First-principles data

DFT-LDA gives Sb4Se3Te3 (Pm) a theoretical bandgap of 0.44 eV. As measured, Sb2Se1.5Te1.5 (alloy) has an optical gap of 0.09 eV (optical properties).
SCAN predicts that MnP-type PdSi (+4.5% isotropic strain within the (010) plane) has a density of states within about 0.2 eV of the Fermi energy of 0.287 states/eV per atom.